triclinic C15H12F3N3 (P-1) | r²SCAN + SOC | spin splitting of the valence band 0.00 meV | spin-splitting parameter α of the valence band 0.00 eV Å | spin splitting of the conduction band 0.00 meV | conduction-band spin-splitting coefficient α 0.00 eV Å